## the reaction CCHC(C)O* + O* → CCC(C)O* + OH* on Mo(110)
harmonic transition-state theory on optB88-vdW//rev-vdW-DF2 results
remark: the same calculation in rev-vdW-DF2 missed its lab check on barriers
log10 of the forward rate constant in s⁻¹ at 200 °C, per site at unit coverages: -8.9
log10 of the forward rate constant in s⁻¹ at 300 °C, per site at unit coverages: -5.1
log10 of the forward rate constant in s⁻¹ at 400 °C, per site at unit coverages: -2.3
log10 of the reverse rate constant in s⁻¹ at 300 °C, per site at unit coverages: 5.6

## YPdGe (Imm2, #44), r2SCAN cell and atomic positions, with b > c > a
DFT-PBEsol results
product of bulk resistivity and electron mean free path for current along a, with constant mean free path: 14.5 ×10⁻¹⁶ Ω m²
b-axis ρ₀λ figure of merit in the constant-mean-free-path approximation: 49.3 ×10⁻¹⁶ Ω m²
resistivity–mean free path product for transport along c, constant-λ approximation: 43.1 ×10⁻¹⁶ Ω m²
resistivity × mean free path (constant MFP, based on direction-averaged conductivity): 26.7 ×10⁻¹⁶ Ω m²

## gas-phase dissociative electron attachment e⁻ + GeMe3Br → GeMe2Br + CH3⁻
B2GP-PLYP-D3(BJ)//ωB97X-D3(BJ) results
remark: not checked against measurements
minimum energy thermochemically required for the reaction at 0 K: 3.39 eV

## non-crystalline In–Ga–Zn oxide with [In]:[Ga]:[Zn] = 1:3:2, O atom (bonded to 1 In and 2 Ga at 1.81 to 2.31 Å), defect-free quenched configuration #4
DFT (r2SCAN) results
remark: such values missed their lab check; a learned potential made the glass; the sign means little, as η is near 1
NQCC C_Q for ¹⁷O: -5.05 MHz
η (EFG): 0.97

## C2H6 adsorbed on hydroxylated wurtzite ZnO(10-10), with 3.0 terminal OH, 3.0 bridging OH and 3.0 H2O per nm², molecular adsorbate, areal density 0.75 nm⁻²
r2SCAN+rVV10 results
q_ads (Bader, net): 0.00 e
adsorption-induced vacuum level shift: -0.04 eV

## CoCp2 adsorbed on bare Ge(100), with buckled dimers (p(2×2)), molecular adsorbate, areal density 0.78 nm⁻²
r2SCAN+rVV10 results
remark: partly dissociated, with a bond stretched by over 18%; a dense layer's value rather than a lone molecule's
distortion energy of the surface on adsorption: 0.53 eV
adsorbate strain energy (distortion/interaction analysis): 2.16 eV
interaction energy of adsorbate and substrate frozen in their adsorbed geometries: -4.64 eV
nonlocal dispersion contribution to the adsorption energy: -0.59 eV

## Sc- and Nb-codoped o-HfO2 (Pca2₁), Sc at 6.25% and Nb at 6.25% of the cation sublattice, fully relaxed Hf28Sc2Nb2O64 supercell, one special quasi-random structure
r2SCAN+rVV10 results
effective CN of O: 3.4
mean bond distance of O to its bonded neighbours: 2.123 Å

## non-crystalline In–Ga–Zn oxide with [In]:[Ga]:[Zn] = 3:1:2, In atom (with a share of the trapped electrons; neighbours O at 2.19, 2.20 and 2.21 Å; nearest metal Zn at 2.75 Å; 1.45 Å from the defect) at an O vacancy (charge 0; the missing O was bonded to 1 In, 1 Ga and 2 Zn; nearest metals In at 1.4 Å, Zn at 1.8 Å, Zn at 2.6 Å, Ga at 3.0 Å and Ga at 3.6 Å)
LAK ΔSCF on r2SCAN geometries results
remark: not checked against measurements; a learned potential made the glass
XPS chemical shift ΔE_b of the In 3d level relative to its mean in the defect-free film: -0.20 eV

## AlCl3 on the clean Ta-terminated (0001) surface of θ-TaN, molecular adsorbate, areal density 1.12 nm⁻²
r2SCAN+rVV10 results
remark: the surface is metastable, as it has a lower form; at best metastable, as a reacted form is lower in r2SCAN+rVV10
distortion energy of the surface on adsorption: 0.13 eV
adsorbate strain energy (distortion/interaction analysis): 0.77 eV
interaction energy of adsorbate and substrate frozen in their adsorbed geometries: -3.83 eV
nonlocal dispersion contribution to the adsorption energy: -0.52 eV
ΔE_ZPE on adsorption: 0.01 eV
ω_max of the adsorbate (harmonic): 471 1/cm

## sphalerite-structure AlN:Er (33.3 at.% of cations), fully relaxed Al32Er16N48 supercell, one special quasi-random structure
HSE06 on r2SCAN+rVV10 geometries results
remark: not checked against measurements
relative energy with respect to the wurtzite phase: 100.9 meV per formula unit

## reaction [Fe(C2H9N2)(OH)(H2O)4]³⁺ + C2H8N2 ⇌ [Fe(C2H8N2)2(H2O)2]³⁺ + 3 H2O in aqueous solution, ligand, in any protonation state: ethylenediamine
PBE0-D3(BJ)/SMD//B3LYP-D4 with no outer waters results
remark: the same calculation in ωB97M-V/SMD missed its lab check; the method's mean absolute error on like measurements is 8.8 log units
log10 K_assoc at T = 25 °C: 6.5

## CHCHCHCC adsorbed on Al-terminated theta-CuAl2(001)
r2SCAN+rVV10//rev-vdW-DF2 results
remark: the same calculation in rev-vdW-DF2 missed its lab check
reaction energy of formation from gaseous CH4 and gaseous H2: 6.90 eV

## gaseous HfCl3(NHMe)⁻, doublet, anion of: trichloro(methylamido)hafnium
ωB97X-D3(BJ) results
Hirshfeld partial charge on hafnium: 0.36 e
lowest Hirshfeld (stockholder) charge at any one chlorine centre: -0.37 e
highest net charge on an individual chlorine atom from Hirshfeld population analysis: -0.33 e
Hirshfeld charge on the methylamido ligand: -0.31 e
net Hirshfeld spin population at the Hf site: 0.87
Hirshfeld spin population ρ_spin of each Cl: 0.03

## clean Rh(111), Zn atom (in CH3Zn; bonded to C, and to 3 Rh of the surface) of reacted ZnMe2 (split into CH3Zn (on Rh) and CH3 (on Rh)), coverage = 1.01/nm2
r2SCAN on r2SCAN+rVV10 geometries results
remark: other products may be lower
net Bader charge of the zinc atom in the ground state: 0.58 e
QTAIM charge of Zn in the presence of the core hole, including the hole's charge: 0.92 e
increase in the adsorbate's Bader electron population with the core hole (an overestimate of the charge transfer): 0.71

## reaction of SiH3N(CH3)2 with SiHCl3 to form SiH3SiCl3 and HN(CH3)2 in the gas phase
PBE0-D3(BJ) on a saddle from the learned potential OrbMol-v2 results
remark: not checked against measurements; DFT didn't confirm this saddle
zero-point-exclusive TS energy relative to the reactants at infinite separation (S = 0 path, elementary step 2 of 2): 84.1 kJ/mol

## gaseous Zr(NMe2)(OH), name: (dimethylamido)(hydroxo)zirconium
B2GP-PLYP-D3(BJ)//ωB97X-D3(BJ) results
remark: not checked against measurements; a ground state's spin is unsure
vertical ionization energy: 5.88 eV
adiabatic ionization energy: 5.56 eV

## the reaction C2H2* → CHC* + H* on Ni-terminated δ-Ni2Si(100) (axes b < a < c)
rev-vdW-DF2 results
r(C···H) of the scissile bond in the transition structure: 1.88 Å
magnitude of the imaginary frequency at the transition state in the rigid-slab approximation: 562 1/cm
q_ads(TS), net Bader charge: -1.08 e
zero-point vibrational energy correction to the forward reaction barrier: -0.17 eV

## Si(100)-(2×1), with one H on each dimer atom, band of the Si-H stretch of SiH bonded to three Si (one mode per cell) at the reacting site after the step Si-H* + SiMe3Cl → Si-SiMe3* + HCl, 1.2 nm² cell
DFT-PBEsol results
remark: not checked against measurements; the product may have lower forms; rough, from few k-points
infrared band strength per cell, summed over the two in-plane axes: 23 km/mol

## amorphous Al2O3 film surface with an areal OH density of 7.2/nm², reaction [C6H13S]* + MoCl5 → Cl* + [C6H13S]MoCl4 at a full inhibitor layer of hexanethiol (bound by HexSH + OH* → C6H13S* + H2O; 4.5 per nm²), less one molecule per cell,, A = 1.11 nm², P = 10 Pa
transition-state theory on rev-vdW-DF2//r2SCAN+rVV10 results
remark: not checked against measurements; in the adsorbed product the ligand only bridges to the surface; one patch of a glass that a learned potential made; the separated products may be too high; the slab has a lower form; with estimated vibrations
Arrhenius desorption energy E_des of the gaseous product, T = 400 °C: 1.22 eV
log10 k_des (k_des in s⁻¹) for the gaseous product at 400 °C: 12.3

## Ta4N3 (I4/mmm, #139), Al impurity, ordered compound, chemical-potential bounds set by the pure elements or by vacancy formation energy reaching zero, other compounds ignored
optB86b-vdW on r2SCAN geometries results
remark: not checked against measurements
equilibrium activation energy for diffusion by the interstitial mechanism, relative to its most stable site (Ta-rich limit): 8.13 eV
equilibrium activation energy for diffusion by the interstitial mechanism, relative to its most stable site (N-rich limit): 8.92 eV

## amorphous InGaZnO4, O atom (bonded to 1 In, 1 Ga and 2 Zn; 3.94 Å from the defect) at an O vacancy (charge +2; the missing O was bonded to 1 In and 3 Zn; nearest metals Zn at 2.0 Å, In at 2.2 Å, Zn at 2.4 Å, Zn at 2.7 Å and Zn at 3.3 Å)
DFT (r2SCAN) results
remark: such values missed their lab check; a learned potential made the glass; includes a lasting rearrangement of the glass; the sign means little, as η is near 1
NQCC C_Q for ¹⁷O: 2.88 MHz
η (EFG): 0.94

## Ni2Al3 (P-3m1, #164), O substituting for Ni in an off-center position
LAK + defect scattering theory results
remark: not checked against measurements; another form has nearly the same energy
direction-averaged residual resistivity per atomic percent in the dilute limit: 23.9 μΩ cm per at.%

## wurtzite Al0.67Sc0.33N with Si on 4.17% of the cation sites and C on 4.17% of the anion sites, stress-free, one quasi-random Al30Sc16Si2C2N46 cell, single domain
DFT-PBEsol results
remark: not checked against measurements
piezoelectric stress coefficient e33: 2.66 C m⁻²
piezoelectric stress coefficient e31: -0.78 C m⁻²
piezoelectric stress coefficient e15: -0.25 C m⁻²
effective thin-film piezoelectric coefficient e31,f: -2.54 C m⁻²

## amorphous Si3N4 film surface with NH2 and NH site densities of 4.3 and 4.3 nm⁻², respectively, reaction N-H* + Hf(OiPr)4 → N-Hf(OiPr)3* + iPrOH (Hf(OiPr)4 = tetraisopropoxohafnium) at a full inhibitor layer of acetic acid (bound by AcOH + NH2* → C2H3O2* + NH3; 4.3 per nm²), less one molecule per cell,, A = 1.16 nm² per cell
rev-vdW-DF2//r2SCAN+rVV10 results
remark: not checked against measurements; its edge-sharing tetrahedra may be unusually reactive; one patch of a glass that a learned potential made; the slab has a lower form
apparent activation energy relative to the separated reactants: 0.06 eV
change in transition-state energy due to the inhibitor (inhibited − uninhibited, most favorable site on each): 0.93 eV
reaction energy to the adsorbed products, relative to the separated reactants: -0.24 eV
overall reaction energy, separated reactants to separated products: -0.25 eV

## shorted thin-film capacitor of wurtzite-structured Ga0.67Sc0.33N(0001) with Nb-terminated NbN(111) as top and bottom electrodes, monodomain ordered-alloy ferroelectric (zigzag minority-cation chains) 8 cation layers thick, B1 NbN constrained to its in-plane lattice, abrupt interfaces
HSE06 band edges on the r2SCAN+rVV10 line-up results
remark: this method missed its lab check; the electrode is strained by up to 6.2%
electron barrier height for polarization directed away from the interface: 1.49 eV
conduction-band offset from the electrode Fermi level (P toward the interface): 1.35 eV
p-type Schottky barrier with polarisation pointing away from the interface: 2.84 eV
E_F − E_V at the interface that the polarisation points towards: 2.98 eV

## gaseous Hf(NH2)3⁺, singlet, cation of: triamidohafnium
ωB97X-D3(BJ) results
center-to-ligand Hf-N separation: 1.987 Å
θ(N–Hf–N): 116 deg

## tungsten disilicide (WSi2) (I4/mmm, #139), randomly distributed Si vacancies, mean over directions with stationary atoms, defect-to-lattice-site ratio 3.2:100, or 5% of the silicon positions
LDA + Kubo-Greenwood on PBEsol geometries results
remark: not checked against measurements; the host has few or slow carriers, so it may be off severalfold
ρ_res: 98.8 micro-ohm cm
specific residual resistivity of the defects ρ_0/c: 31 μΩ cm per % of sites

## Σ3 (110) twist grain boundary in fcc Ag
RPBE results
remark: not checked against measurements; a lower structure may exist; the work of separation may be too high; the cut leaves faces that lie above the crystal's plain ones
work of separation: 1.05 J/m²

## non-crystalline In–Ga–Zn oxide with [In]:[Ga]:[Zn] = 1:1:2, O atom (neighbours Zn at 1.95 Å (which has 4 O), Zn at 1.99 Å (4 O), In at 2.18 Å (5 O), In at 2.40 Å (5 O); 2.5 Å from the defect) at interstitial H (charge 0; as H on metal; nearest metals Zn at 1.7 Å, Zn at 1.7 Å, Ga at 2.7 Å, Zn at 3.1 Å and In at 3.2 Å)
HSE06 on r2SCAN geometries results
remark: a learned potential made the glass; the structure isn't a minimum in HSE06; this form is never the stable one in HSE06
integrated s spin density within the atom's PAW sphere: 0.003 electrons
p contribution to the atom's net spin in its projector augmented-wave (PAW) sphere: 0.093 electrons

## gaseous Rh(hfac)(CO)2, 10 Pa in 100 Pa of N2, hfac: hexafluoroacetylacetonate
unimolecular rate theory on r2SCAN-D4//PBE0-D3(BJ) results
remark: the same calculation in ωB97M-V missed its lab check on main-group rates
log10(k_max / s⁻¹) for total one-step unimolecular decomposition at 100 °C, with k_max an upper bound: -15.5
log10(k_max / s⁻¹) for total one-step unimolecular decomposition at 200 °C, with k_max an upper bound: -8.3
log10(k_max / s⁻¹) for total one-step unimolecular decomposition at 300 °C, with k_max an upper bound: -3.6
log10(k_max / s⁻¹) for total one-step unimolecular decomposition at 400 °C, with k_max an upper bound: -0.4
lower bound on decomposition temperature T_dec, defined by a total one-step unimolecular rate of 0.01 s⁻¹: 345 °C

## Si0.5Ge0.5(100)-(2×1):Cl (1 Cl per dimer atom), reaction Cl* + SiH2Cl2 → H* + SiHCl3, A = 1.22 nm² per cell
r2SCAN+rVV10 results
remark: this method missed its lab check on barriers; one random arrangement of the alloy
energy barrier with respect to the adsorbed state: 1.38 eV
apparent activation energy relative to the separated reactants: 1.13 eV

## H-elimination step cyclo[C(CH2CH3)CH2CH2CH2CH]* → cyclo[C(CH2CH3)CH2CH2CHCH]* + H* on a NiSi(111) slab with Ni/Si termination
harmonic transition-state theory on RPBE//rev-vdW-DF2 results
log10 of the rate constant of the forward reaction in s⁻¹ at 200 °C: 1.4
log10 of the rate constant of the forward reaction in s⁻¹ at 300 °C: 3.5
log10 of the rate constant of the forward reaction in s⁻¹ at 400 °C: 5.0
log10 of the reverse rate constant in s⁻¹ at 300 °C, per site at unit coverages: -1.6
log10 of the reactive sticking coefficient at 300 °C: -13.8